DFT results

niobium carbide Nb3C2 [R-3c, rhombohedral] by DFT-r2SCAN → ab-plane electron-phonon resistivity at 300 K 80.49 micro-ohm cm, phonon-induced electrical resistivity in the c direction at 300 K 33.10 micro-ohm cm, λ 0.847, electron mean free path λ (300 K) 2.555 nm
LaRuGe3 [I4mm] by DFT-PBEsol → ab-plane electron-phonon resistivity at 300 K 30.98 micro-ohm cm, phonon-induced electrical resistivity in the c direction at 300 K 18.18 micro-ohm cm, λ 0.339, electron mean free path λ (300 K) 7.802 nm